Crystal & Symmetry & Case & Functional & Result \\
\hline
Rb₂CdFCl₃ & Immm & - & HSE06 & Voigt–Reuss–Hill shear modulus 10.26 GPa; Young's modulus (Voigt–Reuss–Hill average) 27.02 GPa; polycrystalline Poisson's ratio ν (Hill average) 0.316; polycrystalline longitudinal sound velocity 3.333 km/s; transverse acoustic velocity v_T in polycrystalline form 1.727 km/s; θ_D from the mean sound velocity 189.2 K \\
Cs₄TlI₄Cl & I4 & uniaxially strained by +1.6% along [100] & PBEsol & total energy per atom referenced to zero strain 0.635 meV/atom; stress along the uniaxial loading direction (positive for tension) 0.251 GPa \\